| Crystal | Symmetry | System | Functional | Remark | Result |
|---|---|---|---|---|---|
| β-Si3N4 | P63/m | La on Si's site | r²SCAN with HSE06 band edges | less sure for a partly filled d or f shell; the host's gap may be too narrow; this method missed its lab check | (-/0) thermodynamic transition level above the valence band edge 1.99 eV; (-/0) thermodynamic transition level below the conduction band edge 3.78 eV |
| 4H-silicon carbide | P6_3mc, hexagonal | cadmium at the silicon position (Cd_Si), on the hexagonal site of Si, net spin 3 μB at charge +1 and 2 μB at charge 0 | DD-r²SCAN | - | (0/+) thermodynamic transition level above the valence band edge 0.64 eV; (0/+) thermodynamic transition level below the conduction band edge 2.86 eV |
| monoclinic hafnium oxide | P2_1/c, monoclinic | lanthanum–hydrogen complex (La_Hf–H_i), net spin 1 μB at charge -1 and 0 μB at charge -2, in a metastable form at charge -1 | HSE06 | one charge is never the lowest (negative U) | (2-/-) thermodynamic transition level above the valence band edge 2.51 eV; (2-/-) thermodynamic transition level below the conduction band edge 3.21 eV |
| tetragonal zirconia | - | nickel at the zirconium position (Ni_Zr) | r²SCAN with HSE06 band edges | less sure for a partly filled d or f shell; the host's gap may be too narrow; this method missed its lab check | (-/4+) thermodynamic transition level above the valence band edge 1.55 eV; (-/4+) thermodynamic transition level below the conduction band edge 4.16 eV; (2-/-) thermodynamic transition level above the valence band edge 2.31 eV; (2-/-) thermodynamic transition level below the conduction band edge 3.40 eV; (3-/2-) thermodynamic transition level above the valence band edge 4.84 eV; (3-/2-) thermodynamic transition level below the conduction band edge 0.87 eV |